Formula & Case & Theory & Remark & Frenkel–Kontorova width of a shear-type domain wall [nm] \\
\hline
a bilayer of MoSSe (S-Mo-Se from the bottom) on MoSSe (Se-Mo-S from the bottom) sliding from AbA BcB to AbA CaC stacking & at +2% biaxial strain, sites lettered from the bottom, anions in capitals & optB86b-vdW & the same calculation in r2SCAN+rVV10 missed its lab check; sensitive to the choice of valence shells & 3.51 \\